First-principles data

At the r2SCAN+U level, a neutral vacancy on the O sublattice (V$_\text{O}$) in FeTiO$_3$ (space group Cc, monoclinic) (O-rich conditions) shows a formation enthalpy of 5.73 eV. At the DFT-r2SCAN level, a neutral vacancy on the O sublattice (V$_\text{O}$) in Ca$_2$PtIrO$_6$ (space group P2$_1$/c, monoclinic) (O-rich conditions) shows a formation enthalpy of 2.96 eV.